Q: What does DFT-PBEsol give for ScVSi2S2 [P4mm]?
A: The density of states within about 0.4 eV of the Fermi level is 0.454 states/eV per atom.